Simulation summary

formula  theory  remark  harmonic free energy of adsorption at 10 Pa (200 °C) [eV]  harmonic free energy of adsorption at 10 Pa (300 °C) [eV]  harmonic free energy of adsorption at 10 Pa (400 °C) [eV]
AlCp adsorbed on Al/Rh-terminated RhAl(110)  RPBE//rev-vdW-DF2  the same calculation in rev-vdW-DF2 missed its lab check on binding energies  -1.16  -0.92  -0.68